Simulation summary

MACE-MPA-0 (machine-learned potential) gives ordered CdSn0.5Si0.5Bi2 (I-42m) a G_VRH of 5.67 GPa, an E_Hill of 15.99 GPa, an elastic stiffness constant C11 of 35.50 GPa, an elastic stiffness constant C12 of 25.56 GPa, an elastic stiffness constant C13 of 27.12 GPa and an elastic stiffness constant C33 of 35.07 GPa.
SevenNet-0 (machine-learned potential) gives ScCdAg2 (P4mm) (remark: doubtful: it relaxed to a cell whose proportions differ from the given one's by over 8%) a G_VRH of 15.07 GPa, an E_Hill of 42.39 GPa, an elastic stiffness constant C11 of 82.61 GPa, an elastic stiffness constant C12 of 75.42 GPa, an elastic stiffness constant C13 of 69.47 GPa and an elastic stiffness constant C33 of 88.25 GPa.
GFN1-xTB (tight binding) predicts that AgCu8 (I4/mmm) has a G_VRH of 20.72 GPa, an E_Hill of 57.22 GPa, an elastic stiffness constant C11 of 115.0 GPa, an elastic stiffness constant C12 of 56.78 GPa, an elastic stiffness constant C13 of 69.37 GPa and an elastic stiffness constant C33 of 98.47 GPa.
PET-OMat-S (machine-learned potential) gives Sc2MnFeAu8 (I4/mmm) a G_VRH of 34.87 GPa, an E_Hill of 95.44 GPa, a maximum phonon frequency at Γ (simulation cell) of 242.2 1/cm, a mixing energy relative to ScMnAu4 and ScFeAu4 in the P4/mmm structure of 1.505 meV per atom, a Poisson's ratio from the Hill-averaged bulk and shear moduli of 0.368 and a polycrystalline longitudinal sound velocity of 3.468 km/s.